Formula; Space group; System; Method; Remark; Isotropic HFCC of ²⁹Si [MHz]; A_dip(²⁹Si) (A∥ = A_iso + 2A_dip) [MHz]
4H-SiC; -; pair made of an interstitial F atom and F substituting for C (F_i–F_C), 4H polytype, charge +1, spin 1/2, on the quasi-cubic site of C, about C1 symmetry, nucleus: Si with 1 F at 1.76 Å and 3 C at 1.83 to 1.85 Å, 3.64 Å from the atom with the most spin; PBEsol on HSE06 geometries; "probably depends on the cell's size; the isotropic part lacks core polarization"; -21.7; -12.4
diamond cubic Si; Fd-3m; interstitial F next to interstitial O, charge 0, spin 1/2, about Cs symmetry, nucleus: Si with 4 Si at 2.35 to 2.37 Å, 3.16 Å from the atom with the most spin, mean of 2 alike; DD-PBE0 on HSE06 geometries; "this charge is never the stable one; the isotropic part lacks core polarization"; -35.8; 1.12
alpha-quartz SiO2; -; pair made of Ga substituting for Si and C substituting for O (Ga_Si–C_O), charge 0, spin 1/2, about C1 symmetry, nucleus: Si with 3 O at 1.61 to 1.62 Å and 1 C at 1.83 Å, 1.83 Å from the atom with the most spin; PBEsol on HSE06 geometries; the isotropic part lacks core polarization; 37.7; -3.34
β-Si3N4; -; pair made of the N vacancy and Ti substituting for Si (V_N–Ti_Si), charge -3, spin 1, on the N site with 3 Si at a mean 1.74 Å, about Cs symmetry, nucleus: Si with 4 N at 1.71 to 1.75 Å, 5.14 Å from the atom with the most spin, mean of 2 alike; r2SCAN on HSE06 geometries; "the ground state is unsure; the isotropic part lacks core polarization"; -7.12; -0.32